Computed values

Calculations on a Ga atom (bonded to 5 O at 1.83 to 2.15 Å) (the lower in coupling of 2 such) in amorphous Ga2O3 (a-Ga2O3) (pristine, quenched model 2) with HSE06 on r²SCAN geometries (remark: such values missed their lab check; a learned potential made the glass) yield a quadrupole coupling C_Q of ⁷¹Ga of -22.1 MHz.

With scalar-relativistic ωB97M-V, we obtain for a neutral Co atom interacting with a neutral Br atom in vacuum (pair energy minus the sum of the isolated-atom energies, lowest state found) (remark: not checked against measurements) an interaction energy (0.6 Å apart) of 845.6 eV, an interaction energy (0.7 Å apart) of 492.0 eV, an interaction energy (0.8 Å apart) of 290.5 eV, an interaction energy (0.9 Å apart) of 170.4 eV, an interaction energy (1 Å apart) of 103.0 eV and an interaction energy (1.1 Å apart) of 63.67 eV.

Calculations on the etch step (*Si)2SnF2 + HF(g) → (*Si)SnF3 + *SiH (HF breaking the Sn-Si back bond; once the site has reacted with 1 F2; Sn in place of the reacting Si atom) on fluorine-passivated Si(100)-2×1 surface with one fluorine atom on each dimer atom (in-plane cell area of 1.18 nm²) with HSE06-D3(BJ)//r²SCAN+rVV10 with a CCSD(T) cluster correction (remark: not checked against measurements) yield an adsorption energy before reaction (negative if bound) of -0.33 eV and a reaction energy (from the separated reactants to the product) of 0.00 eV.

With PBE0-D3(BJ)//ωB97X-D3(BJ), we obtain for F⁺ fragment ion production via e⁻ + CF3COF → CF2CFO + F⁺ + 2e⁻ in the gas phase (parent molecule: trifluoroacetyl fluoride) a thermochemical threshold energy at 0 K of 22.14 eV.

Calculations on the reaction Ru(EtCp)2 → Ru(EtCp)* + EtCp* (dissociative adsorption) on 0.25 ML O(hcp)/Ru(0001) in the (2×2) phase (surface supercell of 1.01 nm²) with r²SCAN+rVV10 yield a zero-point correction to the activation barrier (from the adsorbed state) of -0.06 eV, a zero-point correction to the transition-state energy (relative to the separated reactants) of -0.10 eV, a zero-point correction to the adsorption energy before reaction of -0.04 eV and a zero-point correction to the reaction energy (from the separated reactants to the product) of -0.08 eV.

Calculations on an O atom (bonded to 3 In and 1 Ga; 3.43 Å from the defect) at interstitial H (charge -1; as H on metal; nearest metals Ga at 1.7 Å, In at 1.7 Å, Ga at 2.6 Å, In at 2.9 Å and In at 3.4 Å) in amorphous In-Ga oxide (In:Ga = 3:1) with LAK on r²SCAN geometries (remark: such values missed their lab check; a learned potential made the glass; usually not the lowest form at this charge; includes a lasting rearrangement of the glass) yield a quadrupole coupling C_Q of ¹⁷O of 2.28 MHz.

With PBEsol, we obtain for the Si adatom on Si/W-terminated W5Si3-type W5Si3(101) (bulk-truncated surface) (remark: the same calculation in r2SCAN missed its lab check on pure metals' adatoms; another, rearranged cut of this plane is lower; this ideal face wouldn't be stable in equilibrium) a migration barrier (along [-1-11]) of 1.66 eV and a migration barrier (across [-1-11]) of 1.78 eV.

With r²SCAN+rVV10//rev-vdW-DF2, we obtain for the reaction Al(CH3CH(CH3)O)I2* → Al(CH3CH(CH3)O)I* + I* on Al-terminated γ-TiAl(110) (remark: the same calculation in rev-vdW-DF2 missed its lab check; the slab's lower magnetic state isn't used; the top lies below the separated reactants or products) an activation barrier from the adsorbed reactant of 0.13 eV and an energy of the transition state relative to the gas-phase reactant of -2.89 eV.

With optB86b-vdW on r²SCAN geometries, we obtain for a Mn atom occupying an Al lattice site (MnAl) in TiAl3 (I4/mmm) (energetically preferred inequivalent site, rich-limit μ set by the bulk elements or by vacancies forming spontaneously, secondary compounds excluded) (remark: not checked against measurements) a solution energy (Ti-rich, Mn from bulk Mn) of 0.53 eV and a solution energy (Al-rich, Mn from bulk Mn) of 1.07 eV.

With ωB97M-V/SMD//B3LYP-D4, we obtain for the GeH2F-GeH3 + HO2⁻ reaction (aqueous Ge-Ge oxidation, cluster model of Ge) (reactants plus 3 explicit H2O, etchant conc. 1 M, multistep oxidative route) (remark: this method missed its lab check; probably too high, as this functional overestimates saddles with a long O-O bond) a Gibbs energy of the second transition state relative to the separated reactants (Ge-O forms, Ge-Ge breaks and O-O breaks, 25 °C) of 78.9 kJ/mol.

Calculations on the W_Si defect 0.6 Å beneath the Ni-terminated (100) surface of δ-Ni2Si (lattice constants ordered b < a < c) with BEEF-vdW on rescaled rev-vdW-DF2 geometries (remark: the same calculation in rev-vdW-DF2 missed its lab check on pure metals; reference state: metastable, as a structure with a displaced host atom lies lower) yield a segregation energy (from the like site 3.5 Å deep, negative if this site is favored) of -0.14 eV.

With LC-ωPBE-D3(BJ)/SMD//B3LYP-D4, we obtain for the aqueous-phase reaction of HF plus H3O⁺ with the hafnium silicate model cluster Hf(OH)3–OSi(OH)3 that breaks the Hf–O bond (microsolvated by 3 additional H2O, c(preassociated etchant) = 1 mol/L, entering ligand first adds to the metal center) (remark: this method missed its lab check; includes the metal's uptake of water; the metal may hold too few waters; forms with a further bridge, which can be much lower, were left out) a Gibbs energy of the reactant complex relative to the separated reactants (25 °C) of -85.0 kJ/mol, a Gibbs energy of the first transition state relative to the separated reactants (Hf-F forms, 25 °C) of -52.3 kJ/mol, a Gibbs energy of the first intermediate relative to the separated reactants (with the bond whole and a new group other than water on the metal, 25 °C) of -127.0 kJ/mol, a Gibbs energy of the second transition state relative to the separated reactants (H transfer, 25 °C) of -84.9 kJ/mol, a Gibbs energy of the second intermediate relative to the separated reactants (with the bond whole and a new group other than water on the metal, 25 °C) of -88.6 kJ/mol and a Gibbs energy of the third transition state relative to the separated reactants (Hf-O breaks, 25 °C) of -61.4 kJ/mol.

With LAK on r²SCAN geometries, we obtain for an O atom (bonded to 3 In; 3.73 Å from the defect) at interstitial H (charge -1; as a hydroxyl; nearest metals Zn at 2.1 Å, Zn at 2.3 Å, Ga at 2.3 Å, In at 2.7 Å and In at 3.0 Å) in amorphous In-Ga-Zn-O (In:Ga:Zn = 2:1:1) (remark: such values missed their lab check; a learned potential made the glass; it may ionize in a larger cell; metals trap two of the electrons, and in HSE06 such forms are almost never as stable as charge +1) a quadrupole coupling C_Q of ¹⁷O of 3.77 MHz.

Calculations on a primary knock-on nitrogen atom in Si3N4 (single run in a 182-atom β-Si3N4 supercell at 0 K, 17.2 eV primary knock-on atom on a threefold axis with 3 Si nearest neighbours, launched roughly 3° from directly away from one of them, 58° from head-on with a bonded atom, 92° from [0001], on a line missing the N atom 2.5 Å ahead by 1.2 Å) with r²SCAN molecular dynamics yield a potential energy over the perfect crystal's (at 26.35 fs) of 11.93 eV, a potential energy over the perfect crystal's (at 38.96 fs) of 13.79 eV, a potential energy over the perfect crystal's (at 59.05 fs) of 14.50 eV, a potential energy over the perfect crystal's (at 89.37 fs) of 12.19 eV, a potential energy over the perfect crystal's (at 131.22 fs) of 12.03 eV and a potential energy over the perfect crystal's (at 194.38 fs) of 11.80 eV.

With LDA on r²SCAN+rVV10 geometries, we obtain for a free-standing (110) film of 8 cation layers cut from cubic (Fm-3m) ZrO2 (with 3 H2O taken up on each face per 36 Å² cell) (remark: not checked against measurements) an energy of the crystal that it was cut from relative to the bulk monoclinic (P21/c) phase of 94.9 meV per cation.

With rev-vdW-DF2, we obtain for the reaction AlFI* → AlI* + F* on Al/Ir-terminated IrAl(110) (remark: this method missed its lab check) an activation barrier from the adsorbed reactant of 1.07 eV.

Calculations on a C atom (in C13H17HfO4; bonded to H, 2 C and Hf; C-C 1.48 to 1.54 Å, C-Hf 2.29 Å) of the adsorbed product of the step O-Hf(MeCp)2(OMe)* + O3 → O-Hf(MeCp)(OMe)(MeCpO3)* (earlier: Hf(MeCp)2Me(OMe) binds at O-H and loses Me as CH4) on OH-terminated α-cristobalite SiO2(101) bearing 4.9 single Si–OH groups per square nanometer (surface concentration Γ = 0.61 nm⁻²) with HSE06 ΔSCF on r²SCAN+rVV10 geometries (remark: not checked against measurements; the product may have lower forms) yield a core-level C 1s binding-energy shift (relative to C bonded to H, 2 C and Hf in gaseous Hf(MeCp)2Me(OMe), 1.42, 1.42 and 2.50 Å from its heavy neighbours) of -0.55 eV.

Calculations on Gd-doped wurtzite AlN with Gd on 8.33% of cation sites (zero pressure, one Al44Gd4N48 SQS) with LDA (remark: the same calculation in HSE06 missed its lab check; 4f levels left out) yield a calculated band gap (counting any defect levels) of 3.61 eV.

With ωB97M-V/SMD//B3LYP-D4, we obtain for Ge-O bond breaking by HF(aq) in GeO2 modeled as a Ge(OH)F2-OGe(OH)3 cluster (3 additional explicit water molecules, 1 M etchant, associative mechanism) (remark: this method missed its lab check) a Gibbs energy barrier at 25 °C (largest rise from the reactants or any minimum reached first, even off the path) of 42.7 kJ/mol and a log10 of the Eyring rate per bond in s⁻¹ (25 °C, 1 mol/L of etchant) of 5.3.

Calculations on the reaction Al(NMe2)* + F* + HNMe2(g) → Al(NMe2)2* + HF(g) at the added Al atom (originally bonded to 5 F) on α-AlF3(01-12) with one added AlF3 unit (1.92 nm² cell) with ωB97M-V//r²SCAN+rVV10 (remark: not checked against measurements) yield a reaction energy of the ligand's uptake of 0.75 eV.

With r²SCAN ΔSCF on r²SCAN+rVV10 geometries, we obtain for an F atom (bonded to 3 Mo of the surface) of the adsorbed product of the step WF5* → WF4* + F* (earlier: WF6 dissociates at its bond to F) on adsorbate-free Mo (110) facet (surface concentration Γ = 0.89 nm⁻²) (remark: not checked against measurements; the product may have lower forms) a core-level F 1s binding-energy shift (relative to F bonded to W in gaseous WF6, after adding the adsorbate-free surface's work function) of -4.11 eV, an initial-state part of the F 1s shift (relative to F bonded to W in gaseous WF6, after adding the adsorbate-free surface's work function) of -0.90 eV and a final-state (screening) part of the F 1s shift (relative to F bonded to W in gaseous WF6, after adding the adsorbate-free surface's work function) of -3.21 eV.

Calculations on the reaction Al* + 3 HCl(g) + 2 CO(g) → Al vacancy holding 3 H + AlCl3(CO)2(g) at a top Al atom (originally bonded to 3 O) on bare α-Al2O3(0001) (1.37 nm² cell) with RPBE//r²SCAN+rVV10 (remark: not checked against measurements; the last uptake includes an O atom's return to its site) yield an overall reaction energy per atom removed of -1.75 eV.

With PBEsol on HSE06 geometries, we obtain for interstitial H (charge +1; 0.7 Å into the Si from the Si/SiO2 interface at the channel's upper face; nearest its centre are H at 0.0 Å, Si at 1.6 Å and Si at 1.7 Å) in a stack of HfO2/SiO2 bilayer on (001) silicon (remark: atoms' shifts narrowly missed their lab check; one small model of the interface) an initial-state Si 2p binding-energy shift caused by the defect (mean over 2 atoms 4.2 Å from the defect's centre, the lower in value of 2 sorts there) of 0.28 eV and an initial-state Si 2p binding-energy shift caused by the defect (one atom 4.2 Å from the defect's centre, the higher in value of 2 sorts there) of 0.33 eV.

Calculations on the polar Pca2₁ phase of Hf0.5Zr0.5O2 with 3.12 cat.% Mg and compensating vacancies on 1.56% of O sites ((001) film, -1% biaxial strain, one Zr16Hf15MgO63 SQS, lowest-barrier unconstrained switching path found, 32 f.u.) with HSE06 on r²SCAN+rVV10 geometries (remark: not checked against measurements; the path passes a structure below both polar states) yield a switching barrier of 35.4 meV per formula unit.

With r²SCAN + Boltzmann transport, we obtain for gamma-TiCu (P4/nmm) (remark: this method missed its lab check) a phonon-limited resistivity at 295 K (along a) of 16.3 μΩ cm, a phonon-limited resistivity at 295 K (along c) of 25.6 μΩ cm and a phonon-limited resistivity at 295 K (averaged over directions) of 18.6 μΩ cm.

With r2SCAN, we obtain for a N atom occupying an O lattice site (NO) in bixbyite In2O3 (Ia-3) (remark: this charge state isn't settled) a distance from the N atom to its nearest neighbour, In (charge -1) of 2.09 Å and a displacement of the N atom from the lattice site (charge -1) of 0.02 Å.

Calculations on a free-standing (001) film of 6 cation layers cut from monoclinic (P21/c) HfO2 (with 2 × (O replaced by NH) on each face per 26 Å² cell) with PBEsol on r²SCAN+rVV10 geometries (remark: not checked against measurements; sensitive to the arrangement of H) yield a magnitude of the difference between its faces' vacuum levels of 0.00 eV.

With r2SCAN, we obtain for the Σ13 (31-40)[0001] symmetric tilt grain boundary in hcp Ti (remark: not checked against measurements) a work of cleaving the perfect crystal on the boundary's planes of 4.10 J/m².

Calculations on the reaction Ni* + 2 Cl* + 2 Hacac(g) → Ni vacancy + Ni(acac)2(g) + 2 HCl(g) at a top Ni atom (originally bonded to 5 Cl) on NiCl2 surface with (10-14) orientation (cell area 1.44 nm²) with r²SCAN+rVV10 (remark: this method missed its lab check on which materials etch; another spin state is close in energy) yield an overall reaction energy per atom removed of 2.71 eV.

With RPBE on r²SCAN+rVV10 geometries, we obtain for one Pb atom on free-standing pristine monolayer 1T-PtSe2 (remark: the same calculation in r2SCAN+rVV10 missed its lab check; may not be converged) a binding energy (at its deepest site, against the free atom, positive if bound) of 1.10 eV and an energy relative to the free atom (at the transition state for passing through) of 1.15 eV.

With RPBE//PBE0-D3(BJ), we obtain for the gas-phase reaction Ir(cod)Cp → Ir(cyclo[CH2CH2CHCHCH2CHCHCH])Cp + H (cod: 1,5-cyclooctadiene) (remark: not checked against measurements) a reaction enthalpy at 298 K of 348.3 kJ/mol.

Calculations on the aqueous conversion of [Zn(C4H4O6)(OH)(H2O)3]⁻ (distorted trigonal bipyramidal, singlet, ligand bound by 1 carboxyl O, protonated at alcohol O ×2) to [Zn(C4H4O6)(OH)(H2O)]⁻ (trigonal bipyramidal, singlet, ligand bound by 1 alcohol OH and 2 carboxyl O, protonated at alcohol O and coordinated alcohol O) (balanced by liquid water; ligand, in any protonation state: L-tartrate) with ωB97M-V/SMD//B3LYP-D4 with no outer waters (remark: not checked against measurements) yield a standard Gibbs energy change at 25 °C of -20.6 kJ/mol.